Computed values

Within HSE, a regular near-interface Si–Si bond in SiO<sub>2</sub>/Si(110) model 2 (1.9 Å from interface 2 into the Si, bonds to 1 O and 3 Si) (remark: one site in one model) is found to have a shortest distance across the site, Si-Si (charge state 0) of 2.33 Å.